First-principles data

According to DFT (r2SCAN), Ba7BrClF12 (P-6) has a D_calc of 5.24 g/cm^3, an energy above the lowest-energy combination of other phases of 3 meV per atom and an E_coh of 5.30 eV per atom.